tetragonal ZrHf2SiO8 (space group I-4, No. 82)
functional: MACE-MPA-0+D3(BJ) (machine-learned potential)
enthalpy of mixing ΔH_mix from the I41/a end members HfSiO4 and HfZrO4: -3.633 meV per atom